DFT results

amorphous In-Ga-Zn oxide (In:Ga:Zn = 1:3:2), Ga atom (bonded to 4 O; 3.14 Å from the defect) at an O vacancy holding two H (charge 0; as two H on metals; the missing O was bonded to 1 In, 1 Ga and 2 Zn; nearest metals Zn at 1.7 Å, Ga at 1.9 Å, Zn at 2.3 Å, In at 2.4 Å and Zn at 3.5 Å) / LAK on r2SCAN geometries (remark: such values missed their lab check; a learned potential made the glass) / ⁷¹Ga C_Q: 17.1 MHz
amorphous ternary oxide containing indium and gallium in a mole ratio of 1 to 5, Ga atom (neighbours O at 1.94, 1.94, 1.98, 1.98 and 2.00 Å; nearest metal Ga at 2.91 Å; 2.5 Å from the defect) at an O vacancy (charge +2; the missing O was bonded to 3 Ga; nearest metals Ga at 2.0 Å, Ga at 2.1 Å, Ga at 2.5 Å, In at 3.0 Å and Ga at 3.3 Å) / LAK on r2SCAN geometries (remark: such values missed their lab check; a learned potential made the glass) / ⁷¹Ga C_Q: 23.7 MHz / asymmetry parameter η of the electric field gradient tensor: 0.04
a-InGaZnO4 (low density, 4.75 g/cc), Ga atom (bonded to 4 O at 1.81 to 1.88 Å), no defects, quench #2 / r²SCAN (remark: such values missed their lab check; a learned potential made the glass) / ⁷¹Ga C_Q: -17.7 MHz / asymmetry parameter η of the electric field gradient tensor: 0.71
amorphous form of Ga2O3, Ga atom (bonded to 5 O; 3.22 Å from the defect) at an O vacancy holding two H (charge +2; as one H on metal and a hydroxyl; the missing O was bonded to 3 Ga; nearest metals Ga at 1.8 Å, Ga at 1.9 Å, Ga at 2.2 Å, Ga at 2.8 Å and Ga at 2.9 Å) / HSE06 on r2SCAN geometries (remark: such values missed their lab check; a learned potential made the glass) / ⁷¹Ga C_Q: -8.3 MHz
amorphous ternary oxide containing indium and gallium in a mole ratio of 3 to 1, Ga atom (bonded to 4 O; 3.73 Å from the defect) at an O vacancy (charge +2; the missing O was bonded to 2 In and 1 Ga; nearest metals In at 2.5 Å, In at 2.6 Å, Ga at 2.9 Å, Ga at 3.1 Å and In at 3.5 Å) / HSE06 on r2SCAN geometries (remark: such values missed their lab check; a learned potential made the glass; the sign means little, as η is near 1) / ⁷¹Ga C_Q: -7.5 MHz
amorphous In-Ga-Zn oxide (In:Ga:Zn = 3:1:1), Ga atom (bonded to 5 O at 1.84 to 2.20 Å), defect-free, quenched sample 2 / LAK on r2SCAN geometries (remark: such values missed their lab check; a learned potential made the glass) / ⁷¹Ga C_Q: 13.6 MHz
non-crystalline In–Ga–Zn oxide with [In]:[Ga]:[Zn] = 1:2:1, Ga atom (bonded to 4 O; 3.18 Å from the defect) at an O vacancy holding two H (charge +2; as one H on metal and a hydroxyl; the missing O was bonded to 2 In, 1 Ga and 1 Zn; nearest metals Zn at 2.0 Å, Ga at 2.1 Å, In at 2.5 Å, In at 2.9 Å and Ga at 3.2 Å) / HSE06 on r2SCAN geometries (remark: such values missed their lab check; a learned potential made the glass) / ⁷¹Ga C_Q: 15.1 MHz
amorphous ternary oxide containing indium and gallium in a mole ratio of 2 to 1, Ga atom (bonded to 5 O; to 4 O without the defect; 3.11 Å from the defect) at an O vacancy (charge +2; the missing O was bonded to 1 In and 2 Ga; nearest metals Ga at 2.3 Å, Ga at 2.4 Å, In at 2.4 Å, Ga at 3.1 Å and Ga at 3.1 Å) / LAK on r2SCAN geometries (remark: such values missed their lab check; a learned potential made the glass; the structure isn't a minimum in HSE06; includes a lasting rearrangement of the glass) / ⁷¹Ga C_Q: 12.5 MHz
amorphous ternary oxide containing indium and gallium in a mole ratio of 1 to 1, Ga atom (neighbours O at 1.82, 1.88, 1.94, 2.00 and 2.01 Å; nearest metal Ga at 2.99 Å; 2.38 Å from the defect) at interstitial H (charge +1; as a hydroxyl; nearest metals Ga at 2.4 Å, Ga at 2.5 Å, In at 2.5 Å, In at 2.6 Å and Ga at 3.1 Å) / HSE06 on r2SCAN geometries (remark: such values missed their lab check; a learned potential made the glass) / ⁷¹Ga C_Q: -18.2 MHz / asymmetry parameter η of the electric field gradient tensor: 0.46
amorphous In-Ga-Zn oxide (In:Ga:Zn = 4:2:3), Ga atom (bonded to 5 O at 1.84 to 2.10 Å), defect-free, quenched sample 2 / r2SCAN with semicore states (remark: such values missed their lab check; a learned potential made the glass) / ⁷¹Ga C_Q: 13.5 MHz
non-crystalline In–Ga–Zn oxide with [In]:[Ga]:[Zn] = 1:1:4, Ga atom (bonded to 4 O at 1.82 to 1.90 Å), no defects, quench #1 / LAK on r2SCAN geometries (remark: such values missed their lab check; a learned potential made the glass) / ⁷¹Ga C_Q: 7.4 MHz
non-crystalline In–Ga–Zn oxide with [In]:[Ga]:[Zn] = 2:1:2, Ga atom (bonded to 4 O; 3.69 Å from the defect) at an O vacancy holding two H (charge 0; as two H on metals; the missing O was bonded to 1 In, 1 Ga and 2 Zn; nearest metals Zn at 2.0 Å, Zn at 2.0 Å, Ga at 2.5 Å, In at 2.8 Å and Zn at 3.1 Å) / HSE06 on r2SCAN geometries (remark: such values missed their lab check; a learned potential made the glass; includes a lasting rearrangement of the glass) / ⁷¹Ga C_Q: -23.0 MHz
non-crystalline In–Ga–Zn oxide with [In]:[Ga]:[Zn] = 1:1:2, Ga atom (bonded to 5 O at 1.86 to 2.00 Å), no defects, quench #3 / r²SCAN (remark: such values missed their lab check; a learned potential made the glass; the sign means little, as η is near 1) / ⁷¹Ga C_Q: -17.7 MHz / asymmetry parameter η of the electric field gradient tensor: 0.97
amorphous Ga-Zn oxide (Ga:Zn = 5:1), Ga atom (bonded to 5 O; 3.81 Å from the defect) at an O vacancy holding one H (charge -1; as H on metal; the missing O was bonded to 2 Ga and 1 Zn; nearest metals Ga at 1.2 Å, Ga at 1.8 Å, Zn at 2.5 Å, Ga at 3.3 Å and Ga at 3.3 Å) / r²SCAN (remark: such values missed their lab check; a learned potential made the glass; metals trap two of the electrons, and in HSE06 such forms are almost never as stable as charge +1) / ⁷¹Ga C_Q: -17.5 MHz / asymmetry parameter η of the electric field gradient tensor: 0.44
non-crystalline In–Ga–Zn oxide with [In]:[Ga]:[Zn] = 1:4:1, Ga atom (bonded to 4 O; to 5 O without the defect; 1.72 Å from the defect) at an O vacancy (charge 0; the missing O was bonded to 1 In and 2 Ga; nearest metals Ga at 1.6 Å, Ga at 1.7 Å, In at 2.0 Å, Ga at 3.0 Å and Ga at 3.3 Å) / LAK on r2SCAN geometries (remark: such values missed their lab check; a learned potential made the glass) / ⁷¹Ga C_Q: -8.4 MHz
non-crystalline In–Ga–Zn oxide with [In]:[Ga]:[Zn] = 3:1:2, Ga atom (bonded to 4 O at 1.82 to 1.88 Å), no defects, quench #5 / LAK on r2SCAN geometries (remark: such values missed their lab check; a learned potential made the glass) / ⁷¹Ga C_Q: 22.8 MHz
amorphous Ga-Zn oxide (Ga:Zn = 2:1), Ga atom (with a share of the trapped electrons; neighbours O at 1.91, 1.92 and 1.94 Å; nearest metal Ga at 2.40 Å; 2.02 Å from the defect) at an O vacancy holding one H (charge -1; as H on metal; the missing O was bonded to 2 Ga and 1 Zn; nearest metals Ga at 1.3 Å, Ga at 2.0 Å, Zn at 2.1 Å, Ga at 3.1 Å and Ga at 3.3 Å) / HSE06 on r2SCAN geometries (remark: such values missed their lab check; a learned potential made the glass; metals trap two of the electrons, and in HSE06 such forms are almost never as stable as charge +1) / ⁷¹Ga C_Q: -19.4 MHz / asymmetry parameter η of the electric field gradient tensor: 0.54
non-crystalline In–Ga–Zn oxide with [In]:[Ga]:[Zn] = 2:3:1, Ga atom (bonded to 5 O; 3.11 Å from the defect) at an O vacancy holding two H (charge 0; as two H on metals; the missing O was bonded to 1 In and 2 Ga; nearest metals Ga at 1.8 Å, In at 2.1 Å, Ga at 2.5 Å, Zn at 3.3 Å and Ga at 3.4 Å) / r²SCAN (remark: such values missed their lab check; a learned potential made the glass) / ⁷¹Ga C_Q: -21.3 MHz / asymmetry parameter η of the electric field gradient tensor: 0.34
amorphous In-Ga-Zn oxide (In:Ga:Zn = 10:1:1), Ga atom (bonded to 5 O; 3.23 Å from the defect) at interstitial H (charge -1; as H on metal; nearest metals In at 1.8 Å, In at 2.0 Å, Ga at 3.2 Å, In at 3.3 Å and Zn at 3.5 Å) / LAK on r2SCAN geometries (remark: such values missed their lab check; a learned potential made the glass; usually not the lowest form at this charge) / ⁷¹Ga C_Q: -21.0 MHz
non-crystalline In–Ga–Zn oxide with [In]:[Ga]:[Zn] = 2:1:3, Ga atom (with a share of the trapped electrons; neighbours O at 1.89, 1.93 and 1.96 Å; nearest metal In at 2.83 Å; 1.55 Å from the defect) at an O vacancy (charge 0; the missing O was bonded to 1 In, 2 Ga and 1 Zn; nearest metals Ga at 1.5 Å, In at 1.9 Å, Zn at 2.0 Å, Ga at 2.4 Å and In at 3.2 Å) / r²SCAN (remark: such values missed their lab check; a learned potential made the glass) / ⁷¹Ga C_Q: -17.6 MHz / asymmetry parameter η of the electric field gradient tensor: 0.48
amorphous ternary oxide containing indium and gallium in a mole ratio of 1 to 2, Ga atom (bonded to 4 O; 2.80 Å from the defect) at interstitial H (charge +1; as a hydroxyl; nearest metals Ga at 2.3 Å, In at 2.5 Å, Ga at 2.7 Å, Ga at 2.8 Å and In at 3.1 Å) / HSE06 on r2SCAN geometries (remark: such values missed their lab check; a learned potential made the glass) / ⁷¹Ga C_Q: 16.0 MHz
non-crystalline In–Ga–Zn oxide with [In]:[Ga]:[Zn] = 2:2:1, Ga atom (bonded to 4 O; 2.78 Å from the defect) at interstitial H (charge -1; as H on metal; nearest metals In at 1.8 Å, In at 2.0 Å, Ga at 2.8 Å, In at 3.1 Å and Zn at 3.2 Å) / r²SCAN (remark: such values missed their lab check; a learned potential made the glass; usually not the lowest form at this charge; the sign means little, as η is near 1) / ⁷¹Ga C_Q: 8.6 MHz / asymmetry parameter η of the electric field gradient tensor: 0.98
non-crystalline In–Ga–Zn oxide with [In]:[Ga]:[Zn] = 2:1:1, Ga atom (bonded to 5 O; 3.93 Å from the defect) at an O vacancy (charge 0; the missing O was bonded to 2 In, 1 Ga and 1 Zn; nearest metals Zn at 1.4 Å, In at 2.3 Å, In at 2.4 Å, Ga at 2.4 Å and Zn at 3.5 Å) / r²SCAN (remark: such values missed their lab check; a learned potential made the glass; it may ionize in a larger cell) / ⁷¹Ga C_Q: 12.9 MHz / asymmetry parameter η of the electric field gradient tensor: 0.49